L12 Ni3Fe [Pm-3m], (111) surface, 6.1 Å film | GGA-PBE | net spin moment 1.3 μB/atom
BaFe2P2O8 [P-1], (100) surface, 4.0 Å film | GGA-PBE | net spin moment 0.6 μB/atom
CeSi [Pnma], (001) surface, 5.9 Å film | GGA-PBE | net spin moment 0.6 μB/atom
Fe₄MnCo₂Pt [P4/mmm] | optB88-vdW | net spin moment 2.1 μB/atom
tetrataenite (FeNi), (110)-oriented surface, 8.7 Å film | GGA-PBEsol | net spin moment 1.7 μB/atom
PtNi₂ [P2₁/m], (010)-oriented surface, 6.7 Å film | GGA-PBE | net spin moment 0.7 μB/atom
KFe2As2 [I4/mmm], (101) surface, 7.1 Å film | GGA-PBEsol | net spin moment 0.6 μB/atom
Tl₂VCS [P-6m2], (11-20)-oriented surface, 6.9 Å film | DFT-LDA | net spin moment 0.2 μB/atom